Calculated properties

Si2Cl6 adsorption complex on fully NH-terminated TiN(111), the NH sitting in the following N layer positions, adsorbed as the whole molecule, 1.08 per square nanometre
functional: r2SCAN+rVV10
remark: an idealized termination
minimum non-bonding separation of adsorbate Cl from surface H: 2.75 Å
largest adsorption-induced change in Si-Si bond length: 0.026 Å
maximum adsorption-induced Si–Cl bond length change: 0.003 Å

SiMe2Cl2 adsorbed on Si0.5Ge0.5(100)-(2×1), with one H on each dimer atom, coverage 0.82 per nm², intact
functional: r2SCAN+rVV10
remark: one random arrangement of the alloy
minimum non-bonding separation of adsorbate Cl from surface H: 2.96 Å

HCl on a GaN(10-10) slab terminated by one NH2 per top Ga atom and one H per top N atom, adsorbed as the whole molecule, 1.01 per square nanometre
functional: r2SCAN+rVV10
remark: at best metastable, as a reacted form is lower in r2SCAN+rVV10
minimum non-bonding separation of adsorbate Cl from surface H: 2.67 Å
maximum adsorption-induced Cl–H bond length change: 0.006 Å

BCl3 adsorbed on 4H-SiC(0001), with one OH on each top Si atom, coverage 1.02 per nm², intact
functional: r2SCAN+rVV10
remark: an idealized termination
minimum non-bonding separation of adsorbate Cl from surface H: 2.69 Å
maximum adsorption-induced B–Cl bond length change: 0.004 Å

SiH3Cl on the fully Si–H terminated Si(111) surface, adsorbed as the whole molecule, 0.87 per square nanometre
functional: r2SCAN+rVV10
minimum non-bonding separation of adsorbate Cl from surface H: 3.12 Å
maximum adsorption-induced Si–Cl bond length change: 0.003 Å
maximum adsorption-induced Si–H bond length change: 0.002 Å